compound; space group; case; functional; remark; result
zinc blende ZnO with La on 4.17% of the cation sites and compensating vacancies on 2.08% of the cation sites; -; stress-free, one quasi-random Zn45La2O48 cell; HSE06 on r2SCAN+rVV10 geometries; not checked against measurements; energy relative to the wurtzite phase 21.5 meV per formula unit
Ti3SiC2; P63/mmc; Sn on Ti's site, the lowest of the inequivalent sites; r2SCAN; not checked against measurements; solution energy (against bulk Sn and bulk Ti) 4.91 eV